First-principles data

HSE predicts that H interstitial in an amorphous In-Si mixed oxide (In:Si = 5:1 by moles of metal) (site mean) (remark: a learned potential made the glass; probably too shallow; leaves out levels buried in the valence band, so may be too shallow) has a Kohn-Sham eigenvalue of the occupied H state minus E_CBM (q = -1) of -1.99 eV. r2SCAN+rVV10 predicts that vacancy-compensated Ca-doped Pca2₁ Hf0.75Zr0.25O2, Ca on 6.25% of cation sites and vacancies on 3.12% of O sites (all stresses relaxed to zero, one SQS model Hf23Zr7Ca2O62, homogeneous (not domain-wall) switching with polar and spacer layers swapped) (remark: this method missed its lab check; real films switch at far lower fields) has an ideal coercive field from the steepest point of the switching energy profile, forward of 9.7 MV/cm and an intrinsic coercive field from max. dE/dP along the path, backward switching of 5.1 MV/cm. r2SCAN+rVV10//rev-vdW-DF2 gives H2O2* on Rh(111) bearing 2.5 pre-adsorbed N,N′-dimethylacetamidinate (Me-amd) ligands per nm² (1.57 nm² cell, Me-amd: N,N'-dimethylacetamidinate) (remark: the same calculation in rev-vdW-DF2 missed its lab check on clean surfaces; the slab's lower magnetic state isn't used) an adsorption energy (negative values indicate binding) of -0.97 eV. r2SCAN with a full core hole predicts that an O atom (neighbours Ga at 1.86 Å (which has 4 O), In at 2.06 Å (5 O), In at 2.15 Å (5 O)) in amorphous oxide with a metal composition of In:Ga:Zn = 1:4:1 (quenched, defect-free, sample ID 1, 1 eV broadening applied, energy calibrant: measured ZnO peak) (remark: not checked against measurements; a learned potential made the glass) has a peak absorption cross section at the oxygen K edge (1st peak out of 2) of 1.09 Mb and an O K-edge XAS intensity at the top of peak 2 of 2 (as a cross section) of 0.86 Mb. r²SCAN gives interstitial O near the interface of Hf0.5Zr0.5O2/SiO2 on Si(001) (1.9 Å into the amorphous Hf0.5Zr0.5O2 from interface 3, the second interface of SiO2 with Hf0.5Zr0.5O2, bonded to 1 Hf + 1 O + 1 Zr at charge 0, bonded to 1 Hf + 1 Zr at charge -2) (remark: one site in one model; one charge is only metastable; includes a wider rearrangement of the stack; the defect moves or rebonds away from this site; not converged with the cell's size; its depth differs with its charge; the same calculation in HSE06 missed its lab check) a 0/-2 trap level above the silicon valence band edge of -1.79 eV. r2SCAN-D4//ωB97X-D3(BJ) predicts that the metathesis reaction MoO2Cl2 + Ga(CH3)3 → MoO2(CH3)Cl + Ga(CH3)2Cl in the gas phase (remark: not checked against measurements) has an activation enthalpy at 298 K relative to the separated reactants on the singlet surface of -11.0 kJ mol⁻¹. HSE gives a Ge dangling bond (backed by three Ge) with added OH near the interface of Al2O3 on Ge(001) (0.3 Å into the Ge from interface 1, the upper (001) face of Ge against Al2O3) (remark: one site in one model; includes a wider rearrangement of the stack; the site was built around H, so may be tight; a lower structure may be missing; the passivant also bonds to other atoms; not checked against measurements) an E_pass with O2 and H2 molecules, EF at midgap of Ge, negative means exothermic of -2.25 eV and a ΔE_pass (from H2O, 1/2 H2 released, EF at Ge midgap, negative if exothermic) of 0.36 eV. r²SCAN predicts that the complex formed by C incorporated on the O sublattice and Be incorporated on the Ga sublattice in beta-gallium oxide (space group C2/m, monoclinic) (net charge +3, Ga and O sites with Ga–O bond lengths of 1.94–2.07 Å (×6) and 1.87–2.07 Å (×4) respectively) has a q_Bader(Ga) averaged over 2 atoms 3.2 Å from the defect center of 1.98 e, an O Bader charge (one atom, 3.5 Å from the defect center) of -1.38 e, an O Bader charge (one atom, 3.6 Å from the defect center) of -1.27 e, a q_Bader(Ga) averaged over 2 atoms 3.7 Å from the defect center of 1.89 e and an O Bader charge (one atom, 4.0 Å from the defect center) of -1.29 e. r²SCAN gives a vacancy of Ge next to interstitial Li in diamond-cubic Ge (space group Fd-3m) (net spin 1 μB at charge -2 and 0 μB at charge -3) (remark: less sure for a partly filled level; depends on the cell's size; such values missed their lab check) a lattice relaxation energy in charge state -2, starting from the relaxed structure of charge state -3 of 0.03 eV, a Huang–Rhys factor in charge state -2, starting from the geometry of charge state -3 of 1.9, an effective phonon energy at charge -2, -2/-3 configuration coordinate of 14 meV, a lattice relaxation energy in charge state -3, starting from the relaxed structure of charge state -2 of 0.04 eV, a Huang–Rhys factor in charge state -3, starting from the geometry of charge state -2 of 2.5 and an effective phonon energy at charge -3, -2/-3 configuration coordinate of 17 meV. RPBE on r2SCAN geometries gives Mg_Ni substitutional defect in amorphous Ni60Nb40 (mean of the per-site values) (remark: not checked against measurements; a learned potential made the glass; only 2 sites gave a value) a formation energy of the substitutional atom, bulk Mg and Ni references of 1.29 eV. RPBE//r2SCAN+rVV10 predicts that the etch step *CoF + *F → CoF2(g) (the Co is an adatom, and takes F from the terrace) on Co(0001) with a terrace F density of 1.2 per nm² (0.84 nm² slab cell) (remark: not checked against measurements; its electronic state is in doubt; the open-shell product is less sure) has an effective activation energy Ea,eff (largest uphill climb from any state to a later one, desorption included) of 1.78 eV. r2SCAN+rVV10 gives initially bare Si-Co-Si-trilayer-terminated CoSi2(111) after adsorption of 0.9 Br per nm² (1.10 nm² slab cell) (remark: from a provisional projection) a mean bromine–cobalt ICOHP for newly added bromine bonded to 1 cobalt and 1 silicon of -1.16 eV, a mean ICOBI(Br–Co) bond order, added Br bonded to 1 Co and 1 Si of 0.22, a mean ICOHP of the Br–Si bonds of added Br with 1 Co and 1 Si neighbors of -4.64 eV and a mean Br–Si BO from ICOBI for added Br bound to 1 Co and 1 Si of 0.65. dielectric-dependent range-separated hybrid r2SCAN gives Ge_ad on free-standing ML h-BN (remark: such values missed their lab check) an ε(+/2+) − Ev of -0.20 eV, a (+2/+1) transition level referenced to vacuum of -8.05 eV, an ε(0/+) − Ev of 2.34 eV, a (+1/0) transition level referenced to vacuum of -5.51 eV, an ε(−/0) − Ev of 6.18 eV and a (0/-1) transition level referenced to vacuum of -1.67 eV. r²SCAN gives ZnO in the zinc blende structure with S on 8.33% of anion sites (Zn48O44S4 supercell, cell shape and volume relaxed to zero stress) (remark: not checked against measurements) an a of 4.617 Å. r²SCAN gives Be interstitial migration in alpha-calcium fluoride (path: the lowest for long-range travel, charge +2) (remark: not checked against measurements) a diffusion energy barrier of 0.90 eV. r²SCAN gives an In atom (bonded to 6 O; 2.85 Å from the defect) at interstitial H (charge -1; as H on metal; nearest metals Ga at 1.6 Å, In at 2.5 Å, In at 2.8 Å, In at 3.0 Å and Ga at 3.2 Å) in indium gallium oxide (amorphous, 2 In per 1 Ga) (remark: such values missed their lab check, which had only other elements; a learned potential made the glass; usually not the lowest form at this charge) a ¹¹⁵In quadrupolar coupling constant C_Q of 287 MHz and a quadrupole asymmetry parameter η of 0.21.